First-principles data

With HSE03, we obtain for the (001) surface of ZrMoSi (Pnma) (4.1 Å film) (remark: doubtful: it includes the strain energy of another functional's geometry) a surface energy of 2.68 J/m2.
Calculations on the (001) surface plane of titanium orthosilicate (P-42$_1$m, no. 113) (film 17.1 angstroms in thickness) with LDA (remark: doubtful: it includes the strain energy of another functional's geometry) yield a surface energy of 2.48 J/m2.